Simulation summary

DD-RSH-CAM predicts that F incorporated on the Te sublattice (FTe) in alpha-As2Te3 (C2/m, no. 12) (Wyckoff position 4i, 3-fold coordinated by As, average bond length 2.82 Å) has a nearest-neighbour F–As distance, charge state +1 of 1.77 Å, a fluorine displacement from the lattice site in the +1 charge state of 1.15 Å, a nearest-neighbour F–As distance, charge state -1 of 1.79 Å and a fluorine displacement from the lattice site in the -1 charge state of 1.26 Å. r2SCAN+rVV10 gives F incorporated on the Se sublattice (FSe) in monoclinic As2Se3 (P21/c, no. 14) (4e site, 2-fold As coordination, ⟨d⟩ = 2.41 Å) a nearest-neighbour F–As distance, charge state +1 of 1.79 Å, a fluorine displacement from the lattice site in the +1 charge state of 0.68 Å, a nearest-neighbour F–As distance, charge state 0 of 1.79 Å, a fluorine displacement from the lattice site in the 0 charge state of 0.65 Å, a nearest-neighbour F–As distance, charge state -1 of 1.81 Å and a fluorine displacement from the lattice site in the -1 charge state of 1.17 Å.